According to GGA-PBEsol, the (110) surface plane of tetragonal RuPdZnPb [P4mm, No. 99] (6.8 Å thin film) has a work function of 4.45 eV. At the GGA-PBEsol level, the (001) surface plane of orthorhombic palladium monosilicide (12.2 Å thin film) shows a work function of 4.62 eV. At the LDA level, the (111) surface plane of Cu3Au-type MnNi3 (6.1 Å thin film) shows a work function of 4.96 eV. At the r²SCAN level, the (100) surface plane of monoclinic TaNbC2 [C2/m, No. 12] (17.8 Å thin film) shows a work function of 3.58 eV. According to LDA, a two-dimensional structure of orthorhombic LaYTe6 [Amm2, No. 38] (1L nanosheet) has a work function of 5.23 eV. According to GGA-PBE, the (11-20) surface plane of trigonal SrCdAlSi2 [P3m1, No. 156] (4.3 Å thin film) has a work function of 4.09 eV. According to HSE06, As substituting for Te (next to 3 Bi and 3 Sb) in a sheet of GeBiSbTe4 (25% As) (remark: doubtful) has a work function of 5.43 eV. According to vdW-DF-cx, the (11-20) surface of NiPt [P-6m2] (8.0 Å film) has a work function of 5.00 eV. According to GGA-PBE, the (110) surface plane of tetragonal Mn2CoAu [P4/mmm, No. 123] (4.2 Å thin film) (remark: not the ground state) has a work function of 4.51 eV. At the GGA-PBE level, the (110) surface plane of tetragonal RhNiAl2 [P4/mmm, No. 123] (4.2 Å thin film) shows a work function of 4.77 eV. Experimentally, ZrC (Fm-3m) has a work function of 3.9 eV. According to PW91, the (110) surface of rock-salt ZrC [Fm-3m] (6.6 Å film) has a work function of 3.03 eV. According to GGA-PBEsol, the (10-10) surface plane of rhombohedral AgAl [R-3m, No. 166] (6.7 Å thin film) has a work function of 4.34 eV.